* ordered LiHf$_{0.75}$Ti$_{0.25}$RhPb (P$\bar{4}$3m): PBEsol (remark: doubtful) m$_h$* (harmonic average over directions) 0.656 m_e
* CsCuF$_3$ (cesium copper fluoride) (I4/mcm), Va$_{\mathrm{Cu}}^{×}$ center, periodic cell with 30 atoms: HSE06 density of states within about 0.4 eV of the Fermi energy 0.208 states/eV per atom
* Zr$_2$Hf$_2$CN$_3$ (P3m1), Sn$_{\mathrm{Zr}}$ center (next to 6 N), 1 out of 8: LAK (remark: doubtful: it includes the strain energy of another functional's geometry) substitutional energy 6.6 eV
* Zr-Cu-Al compound Zr$_2$CuAl$_5$ (Pbam), Hf$_{\mathrm{Zr}}$ center, 1 out of 8: MS-PBEl (remark: doubtful: it includes the strain energy of another functional's geometry) substitutional energy 0.4 eV
* Ba2Au6ZnGa (R-3m), (10-10) surface, 7.9 Å film: HSE06 (remark: doubtful: it includes the strain energy of another functional's geometry) surface energy γ 0.6 J m-2
* Mg-Ru-Rh-Sn compound Mg$_3$RuRh$_2$Sn$_3$ (P$\bar{6}$2m), Va$_{\mathrm{Mg}}^{×}$ center, periodic cell with 27 atoms: BEEF-vdW density of states within about 0.4 eV of the Fermi energy 0.532 states/eV per atom
* Co-Pt-Ni-Al compound CoPtNiAl (R3m): EAM (force field) (remark: doubtful: it relaxed to a cell whose proportions differ from the given one's by over 8%) elastic stiffness constant C$_{44}$ 47.05 GPa, Poisson's ratio from the Hill-averaged bulk and shear moduli 0.358, isotropic aggregate V$_P$ 4.569 km/s, shear sound speed (polycrystalline) 2.147 km/s, Debye temperature derived from elastic moduli 304.8 K
* Nb-Sn compound Nb$_2$Sn (I4/mmm), (001) slab, 18.1 Å thick film: LDA surface energy γ 3.4 J m-2
* Pt$_3$HfS$_3$Se$_5$ (Cm), Va$_{\mathrm{Se}}^{×}$ center (site 2 of 5), periodic cell with 24 atoms: HSE06+D3(BJ) (remark: doubtful: the run may have ended in a false, metastable or unconverged electronic or spin state) theoretical largest gap near E$_F$ 0.631 eV, theoretical HOMO-LUMO energy gap ΔE$_{HL}$ 0.000 eV
* V-Pt-Ag compound V$_2$Pt$_9$Ag (P4/mmm): PBEsol density of states within about 0.4 eV of the Fermi energy 0.975 states/eV per atom, near-E$_F$ spin polarization 23.83 %, largest single-site spin moment (m$_{max}$) 0.524 μB
* Zn3SeTe2 (Cc), (010) surface, 12.6 Å film: HSE06 surface energy γ 0.3 J m-2
* kullerudite (NiSe$_2$), (100) slab, 9.7 Å thick film: r2SCAN vacuum work function 5.2 eV